Simulation summary

## single Ni interstitial in H-free a-SiOC containing 9% C, q = +2, average of the lowest-energy sites of the cells
r²SCAN results
remark: the glass is a bond-switching model
Bader effective charge of Ni, positive for electron loss: 1.37 e
total spin magnetic moment: 2 μ_B

## silicon (Si), Pt-B pair (Pt_Si–B_Si), spin-polarized, total moment 0 μB at charge state +1 and 1 μB at charge state 0
HISS results
remark: such values missed their lab check
Franck–Condon relaxation energy in charge state +1 after a vertical transition from charge state 0: 0.09 eV
S (q = +1, from the q = 0 geometry): 4.5
ħω_eff, charge state q = +1, along the +1/0 configuration coordinate: 21 meV
Franck–Condon relaxation energy in charge state 0 after a vertical transition from charge state +1: 0.10 eV
S (q = 0, from the q = +1 geometry): 4.8
ħω_eff, charge state q = 0, along the +1/0 configuration coordinate: 22 meV

## LiF (100) surface, ligand transfer F* + BCl3 → Cl* + BFCl2, which hands Cl to a top Li atom (originally bonded to 5 F), 1.18 nm² surface cell
HSE06-D3(BJ)//r2SCAN+rVV10 results
remark: r2SCAN+rVV10 missed its lab check on barriers; a lower path may exist; a more strongly bound state lies off this path; the saddle may be that of another motion
E_a,overall (largest rise from any state to a later one, incl. desorption): 0.58 eV

## α-AlF3(11-20) slab, reaction Al(HCOO)2* + F* → Al vacancy + AlF(HCOO)2(g) at a top Al atom (originally bonded to 5 F), 1.39 nm² surface cell
RPBE//r2SCAN+rVV10 results
remark: not checked against measurements
E_des(etch product): 3.08 eV

## hafnon (hafnium silicate), Sc atom occupying a Hf lattice site (Sc_Hf), charge +1, spin 1, about C1 symmetry, nucleus: Sc with 8 O at 2.05 to 2.77 Å, part of the defect, 2.29 Å from the atom with the most spin
DD-PBE0 on HSE06 geometries results
remark: not checked against measurements; a lower, rearranged state exists
nuclear quadrupole coupling constant of ⁴⁵Sc: -17.6 MHz

## amorphous mixed oxide of indium, gallium and zinc in the atomic proportions 4:2:3, Zn atom (neighbours O at 1.88, 2.12 and 2.12 Å; H at 1.57 Å; nearest metal In at 2.83 Å; 1.57 Å from the defect) at an O vacancy holding one H (charge 0; as H on metal; the missing O was bonded to 3 In and 1 Zn; nearest metals In at 1.9 Å, In at 2.4 Å, Zn at 2.5 Å, In at 2.6 Å and Zn at 3.6 Å)
r²SCAN results
remark: not checked against measurements; a learned potential made the glass; it may ionize in a larger cell; the isotropic part lacks core polarization; this form is never the stable one in HSE06
isotropic part of the ⁶⁷Zn hyperfine interaction: 54.9 MHz
smallest-magnitude principal component of the zinc-67 hyperfine interaction: 51.9 MHz
principal ⁶⁷Zn HFCC (middle in magnitude): 53.4 MHz
⁶⁷Zn hyperfine principal value (largest in magnitude): 59.4 MHz

## C in place of Si close to the boundary between the SiO2 film and the 4H-SiC(11-20) substrate, site with 1 C and 3 O neighbors in amorphous SiO2, 2.0 Å away from interface 2
HSE06 results
remark: one site in one model; this method missed its lab check
isotropic C-13 hyperfine coupling of the atom with the most spin at charge state +1: 94.2 MHz

## m-hafnium oxide, H-La pair (H_i–La_Hf), charge 0, C1 symmetry, atom: the defect's H, with 1 O, 1 Hf and 1 La as neighbours
r²SCAN results
Einstein frequency along the stiffest axis (all other atoms fixed): 3405 cm^-1
single-atom vibrational frequency along the axis of intermediate stiffness with all other atoms frozen: 914 cm^-1
ν̃_E (softest axis, all other atoms fixed): 659 cm^-1

## glassy SrTiO3, reaction Sr-O + HCl → Sr-Cl + H-O of one molecule with one Sr-O bond, one representative site: d(Sr–O) = 2.48 Å, attacked Sr neighbors 6 O, leaving O neighbors 1 Ti + 3 Sr, ∠Sr–O–X = 99°, 110°, 149° from this bond
PBE0-D3(BJ) on r2SCAN+rVV10 geometries results
remark: a learned potential made the glass; the molecule falls apart with no barrier; the attacked bond doesn't fully break
computed product-state energy gap of the cell at the Gamma point: 5.07 eV

## CH3CH(CH3)OH* → CH3CH(CH3)O* + H* on Ir(111) with 1.9 hfac ligands per nm² preadsorbed, 1.61 nm² cell, hfac: hexafluoroacetylacetonate
rev-vdW-DF2 results
remark: this method missed its lab check on clean surfaces' barriers; the clean surface's cell may differ in width
transition-state energy relative to that on the clean surface, both referenced to the gas phase: 0.03 eV

## gaseous YI3, name: yttrium triiodide
G0W0@ωB97X-D3(BJ)//ωB97X-D3(BJ) results
remark: not checked against measurements
binding energy of the occupied level numbered 1 from the HOMO, degenerate sets counted once: 9.7 eV
binding energy of the occupied level numbered 2 from the HOMO, degenerate sets counted once: 10.2 eV
binding energy of the occupied level numbered 3 from the HOMO, degenerate sets counted once: 10.8 eV
binding energy of the occupied level numbered 4 from the HOMO, degenerate sets counted once: 11.4 eV
binding energy of the occupied level numbered 5 from the HOMO, degenerate sets counted once: 20.6 eV
binding energy of the occupied level numbered 6 from the HOMO, degenerate sets counted once: 34.0 eV

## amorphous GaZnO_x (Ga/Zn = 5/1), O atom (bonded to 3 Ga; to 3 Ga and 1 Zn without the defect; 3.48 Å from the defect) at interstitial H (charge -1; as a hydroxyl; nearest metals Zn at 2.2 Å, Ga at 2.6 Å, Ga at 2.7 Å, Ga at 2.8 Å and Ga at 2.9 Å)
r²SCAN results
remark: such values missed their lab check; a learned potential made the glass; metals trap two of the electrons; includes a lasting rearrangement of the glass
C_Q(¹⁷O): 4.30 MHz
η (EFG): 0.78

## hydroxylated (0001) surface of wurtzite ZnO with 5.6 bridging OH groups per nm², Al atom (in C2H6Al; bonded to 2 C, and to 2 O of the surface) of reacted AlMe3 (split into C2H6Al (on O) and CH3 (on Zn)), adsorption density 0.92 nm⁻²
r2SCAN ΔSCF on r2SCAN+rVV10 geometries results
remark: not checked against measurements; the slab has an unscreened polarization field; other products may be lower
E_B(Al 2p3/2) − E_B(Al 2p3/2, Al bonded to 3 C in gaseous AlMe3): -3.23 eV
initial-state part of the Al 2p3/2 shift relative to Al bonded to 3 C in gaseous AlMe3: -2.00 eV
final-state part of the Al 2p3/2 CLS vs. Al bonded to 3 C in gas-phase trimethylaluminum: -1.23 eV

## the reaction MoCl5* → MoCl4* + Cl* on Si-terminated Mo3Si(110) precovered with 17.7 Mo per nm², 1.35 nm² cell
optB88-vdW//rev-vdW-DF2 results
remark: the same calculation in rev-vdW-DF2 missed its lab check on clean surfaces' barriers; a reactant or product has no intact minimum; the clean surface's value is doubtful; further bonds break past the saddle
transition-state energy relative to that on the clean surface, both referenced to the gas phase: -4.44 eV

## reaction Ru(C2H5)Cp(CO)2* + O* → Ru(C2H5)(CO)2* + cyclo[CH(O)CHCHCHCH]* on Ru(0001) precovered with 7.5 O per nm², surface cell area 1.59 nm²
rev-vdW-DF2 results
remark: the barrier may be far too high, as the path may not begin at the reactant's lowest pose; the barrier may be too low, as DFT didn't follow the whole path; DFT didn't follow the whole path
Ru–C distance in the transition state, breaking bond: 2.67 Å
carbon-oxygen distance in the activated complex (bond being formed): 1.43 Å
absolute value of the transition-state imaginary frequency, frozen slab: 74 cm^-1
net adsorbate charge at the transition state from Bader analysis: -0.83 e
ZPE difference between transition state and initial state: -0.09 eV

## freestanding (001)-oriented monoclinic ZrO2 (P21/c) thin film with a thickness of 6 cation layers, 2×1, bare, 1 Si for Zr per cell (54 Å²), dopants in the topmost cation layer
LDA on r2SCAN+rVV10 geometries results
remark: not checked against measurements
Si substitution energy referenced to α-cristobalite (taken up) and monoclinic ZrO2 (given off): -0.860 eV per Si
doping-induced change in the vacuum level difference (dopant-side surface minus opposite surface): -0.22 eV

## perovskite BaTiO3 with 1 Ti replaced by Y and 1 O by F in a supercell of 8 formula units, lowest-energy configuration found, zero stress, space group P1
r2SCAN+rVV10 results
remark: not checked against measurements
largest Ti displacement magnitude u_max from ideal positions: 0.25 Å

## gallium nitride (GaN), Sc-Mn pair (Sc_Ga–Mn_Ga), charge -1, spin 5/2, about Cs symmetry, nucleus: Mn with 4 N at 2.06 to 2.08 Å, part of the defect and with the most spin
r2SCAN on HSE06 geometries results
remark: not checked against measurements
e²Qq/h (⁵⁵Mn): -2.07 MHz

## gallium arsenide (GaAs), vacancy-B pair (V_As–B_Ga), spin-polarized, total moment 0 μB at charge state +3 and 1 μB at charge state +2
HSE06 results
remark: one charge is never the lowest (negative U)
configuration coordinate displacement ΔQ for the +3/+2 transition: 5.05 amu^½ Å
peak atomic displacement for the +3/+2 charge-state pair: 0.38 Å

## Cu(111) surface, no adsorbates or surface termination groups, reaction BH3 → BH2* + H* (dissociative adsorption), 0.88 nm² surface cell
r2SCAN+rVV10 results
transition-state interatomic distance of the B–H bond broken in the reaction: 1.94 Å
lower bound on the TS imaginary frequency: 638 cm^-1

## ZrO2 in the polar orthorhombic phase (space group Pca2_1, No. 29) with uncompensated V_O on 1.56% of O sites, (001)-oriented film under +2% in-plane biaxial strain, Zr32O63 cell, homogeneous polarization reversal in which the polar layers become spacers and the spacers become polar
LDA results
remark: not checked against measurements
ferroelectric switching energy barrier: 35.5 meV per formula unit
energy difference between the reversed and initial states at fixed dopant positions: 8.1 meV per formula unit
c-axis spontaneous polarization, half the polarization change on switching: 51.4 μC/cm2

## N2O on chlorinated rutile TiO2(110) (2.6 terminal Cl and 2.6 bridging Cl per nm²), intact molecule, surface coverage 0.87 nm^-2
ωB97M-V//r2SCAN+rVV10 results
remark: not checked against measurements; depends on the slab's thickness
adsorption energy, negative when adsorption is favourable: -0.59 eV

## adsorbate-free W (110) facet, Cl atom (in Cl3W; bonded to W, and to W of the surface; one of 2 alike) of the adsorbed product of the step WCl4* → WCl3* + Cl* (earlier: WCl5 dissociates at its bond to Cl), adsorption density 0.88 nm⁻²
PBEsol ΔSCF on r2SCAN+rVV10 geometries results
remark: its lab check passed, but had no case like this; the product may have lower forms
E_B(Cl 2p3/2) (E_F = 0, calibrated to one experimental line): 198.73 eV

## alpha-Al2O3 (R-3c), F on O's site next to Zn on Al's site, in its lowest form at each charge
HSE06 results
remark: the supercell may bias an open shell's anisotropy; not checked against measurements
change in charged-state formation energy at E_F = VBM, q = +1, hydrostatic ΔV/V = -1.5%: 171 meV
change in charged-state formation energy at E_F = VBM, q = +1, hydrostatic ΔV/V = +1.5%: -174 meV
formation enthalpy change of the defect in charge state +1 with +2% equibiaxial strain in the (001) plane, Fermi energy at the valence-band edge: -261 meV
strain-induced shift in formation energy for the lowest-energy defect orientation, uniaxial stress along [100], -1% strain, q = +1, E_F = E_VBM: 54 meV
strain-induced shift in formation energy for the lowest-energy defect orientation, uniaxial stress along [100], +1% strain, q = +1, E_F = E_VBM: -72 meV